According to LAK on r2SCAN geometries, GaAlAs2 (P-4m2) with C on 12.5% of the Ga sites (1.4×10²¹ cm⁻³) (ordered alloy, periodic array of neutral dopants, at the undoped r2SCAN lattice, no spin-orbit coupling) (remark: not checked against measurements) has a calculated E_C − E_V of the undoped host of 1.808 eV.
According to DFT-r2SCAN, cubic ZnS (F-43m) doped with I on 3.12% of the S sites (8.0×10²⁰ cm⁻³) (periodic array of neutral dopants, at the undoped r2SCAN lattice, no spin-orbit coupling) (remark: not checked against measurements) has a calculated E_C − E_V of the undoped host of 2.704 eV.
At the HSE06 on r2SCAN geometries level, α-phase Ga2O3 (space group R-3c) with 3.12% of the Ga atoms replaced by Ce (1.3×10²¹ cm⁻³) (periodic array of neutral dopants, at the undoped r2SCAN lattice, no spin-orbit coupling) (remark: not checked against measurements) shows a calculated E_C − E_V of the undoped host of 4.616 eV and a calculated eigenvalue gap between occupied and empty bands of the doped system on the k-mesh used of 1.037 eV.
At the DFT-r2SCAN level, heavily oxygen-doped BP (F-43m, 1.3×10²¹ dopant atoms/cm³ on 3.12% of the phosphorus sites) (periodic array of neutral dopants, at the undoped r2SCAN lattice, site symmetry 3m, no spin-orbit coupling) (remark: not checked against measurements) shows a calculated E_C − E_V of the undoped host of 1.412 eV.